DFT results

Crystal  Symmetry  Case  Theory  Remark  Result
AlGaS2  Cm, monoclinic  with the lattice vectors of AlGaSe2  r²SCAN+D3(BJ)  -  CBM effective mass 0.27 m_e
LaPd  Pnma, orthorhombic  -  PBEsol  -  bulk modulus B0 77 GPa
LiGdSn  P63mc, hexagonal  -  PBE+U  -  unit-cell edge length a 9.452 Å; c 7.427 Å
β-stannous sulfide  Cmcm, orthorhombic  +1.6% [010] uniaxial strain, lateral dimensions fixed  SCAN  -  median photon energy of the optical transitions 2.831 eV
Ta5W2  R-3m, rhombohedral  -  PET-MAD-S 1.6 (machine-learned potential)  -  bulk modulus B0 159 GPa
Zn3P2O8  P-1, triclinic  uniaxial strain ε = -1.5% along [010]  r2SCAN  -  mh* (harmonic average over directions) 1.716 m_e; strain energy 0.600 meV atom⁻¹; σ_uniaxial (tensile > 0) -1.119 GPa
scandium orthoaluminate  R-3, rhombohedral  -  HSE06  -  computed Eg (direct) 6.500 eV
MnPd2Au  Fm-3m, cubic  -  PBEsol  -  volume per atom 15.3 Å^3/atom
BaCaTi2O6  Amm2, orthorhombic  ε_biax = -3% in the (010) plane  PBEsol  -  computed band gap 2.07 eV
Ni11Si5  Pm-3m, cubic  -  LDA  doubtful: it includes the strain energy of another functional's geometry  formation energy per atom -0.48 eV/atom
TaSn3SSe7  P3m1, trigonal  ε_biax = -1% in the (0001) plane  r²SCAN+D3(BJ)  -  lattice strain Δd/d0 of the (0001) planes 0.653 %
CsRbK4Cl6  C2/m, monoclinic  -  r2SCAN  doubtful  mh* (harmonic average over directions) 1.826 m_e